With HSE06@PBE, we obtain for ordered Mg0.5Hg0.5I2 in P21/m a calculated smallest valence-to-conduction band gap at the same k-point of 2.530 eV. Calculations on AlAs6Ga5 in C222 with DFT-r2SCAN yield a formation energy from the elements of -0.5 eV per atom. With vdW-DF-C09, we obtain for a neutral F interstitial (F_i) in ClHPb in P63/mmc (24 atoms per supercell) a DOS near EF (about ±0.4 eV) of 0.127 states/eV per atom. Calculations on the (110) surface of SrCaPBr in P4/mmm (6.1 Å film) with DFT-PBE (remark: doubtful: it includes the strain energy of another functional's geometry) yield a surface energy γ of 0.3 J/m2. With MACE-MPA-0 (machine-learned potential), we obtain for neutral antisite P on the Ga sublattice (PGa) (next to 1 P and 3 Sb) in ordered GaP0.5Sb0.5 in R3m (pure-element reservoirs, 28-atom supercell) a formation energy of 1.2 eV. With RPBE, we obtain for the (010) ordered Hf0.5Ti0.5Si surface in Pmc21 (film 15.4 angstroms in thickness) an electron work function of 3.5 eV. Calculations on Cu at the Pt position (CuPt) in Al2PtRu in Fm-3m (sublattice concentration 1/8) with DFT-r2SCAN yield a substitution energy E_sub of 2.1 eV. Calculations on Li3Ag5 in P3m1 with MACE-MPA-0 (machine-learned potential) yield an elastic constant C44 of 10.70 GPa. Calculations on the (11-20) ordered InP0.5Sb0.5 surface in P3m1 (film 4.4 angstroms in thickness) with DFT-PBE yield a mean nearest-neighbour (NN) spacing of 2.594 Å, a slab thickness d between the centres of the outermost atoms of 3.211 Å and a minimum distance between any two atoms of 2.517 Å. Calculations on GeHfO8TiZr in I-4 with DFT-r2SCAN yield a CBM effective mass of 2.33 mₑ. Calculations on the (11-20) surface of CaCd2As2 in P-3m1 (4.4 Å film) with DFT-PBEsol yield a calculated smallest valence-to-conduction band gap at the same k-point of 1.092 eV. Calculations on the (110) AlCo2Fe3 surface in P4/mmm (film 5.9 angstroms in thickness) with EAM (force field) yield a surface energy γ of 1.6 J/m2. Calculations on Sb at the Sn position (SbSn) in AuBiCuSn in P3m1 (sublattice concentration 1/9) with PBE+D3 (remark: doubtful: it includes the strain energy of another functional's geometry) yield a substitution energy E_sub of 0.1 eV. With optB88-vdW, we obtain for the (010) surface of TaNbAsP in Imm2 (5.1 Å film) an electron work function of 4.7 eV. Calculations on the (11-20) C2NbTi surface in R-3m (film 4.6 angstroms in thickness) with DFT-PBEsol yield a calculated band gap Eg of 0.0 eV. Calculations on a neutral H interstitial (H_i) in AlB2-type B2Mn (24 atoms per supercell) with LAK yield a DOS near EF (about ±0.4 eV) of 0.220 states/eV per atom, a spin polarisation of the electronic states near the Fermi level of 3.86 %, a total spin magnetic moment of the cell of 0.248 Bohr magnetons and a maximum atom-resolved spin moment of 3.194 Bohr magnetons. With WC, we obtain for the (11-20) AlCu surface in R-3m (film 5.5 angstroms in thickness) an electron work function of 3.9 eV. With DFT (LDA), we obtain for Cd at the Pb position (CdPb) in PbPd6Zn in P4/mmm (sublattice concentration 1/4) a DOS near EF (about ±0.4 eV) of 0.842 states/eV per atom. Calculations on a sheet of ordered WSe1.5Te0.5 in C2/m (2 monolayers) with PBE+D3(BJ) yield a cleaving energy of 0.6 J/m2. With DFT-PBE, we obtain for the (110) surface of Ta2Nb3CN4 in I4/mmm (8.8 Å film) a DOS near EF (about ±0.2 eV) of 0.469 states/eV per atom. With DFT-PBEsol, we obtain for Bi at the Ti position (BiTi) in O4Sn2Ti in P42/mbc (sublattice concentration 1/4) a unit-cell edge length a of 8.506 Å, a cell length c of 6.208 Å, an avg. dopant–NN distance (6 neighbors) of 2.286 Å and a lattice volume change on a per-atom basis of 5.740 %. Calculations on a sheet of OSn in Pmn21 (1 ML) with rev-vdW-DF2 yield a cleaving energy of 0.3 J/m2. Calculations on HfS4Se4Zr3 in C2 with PET-OMAD-S (machine-learned potential) yield a ΔH_mix relative to HfZr3S8 (C222) and HfZr3Se8 (C222) of 16.21 meV per atom. With PBEsol+D3(BJ), we obtain for SnGeSi2O8 in Pm a harmonic average of the effective mass of holes over crystal directions of 1.548 mₑ.